First-principles data

diamond cubic Si (Fd-3m), hydrogen interstitial (H_i), charge 0, spin 1/2, about D3d symmetry, nucleus: Si with 4 Si at 2.36 Å, 6.64 Å from the atom with the most spin, mean of 2 alike | HSE (remark: this charge is never the stable one; probably depends on the cell's size; the isotropic part lacks core polarization) | isotropic hyperfine interaction with the ²⁹Si nucleus -6.77 MHz | b(²⁹Si) (A∥ = a + 2b) -0.04 MHz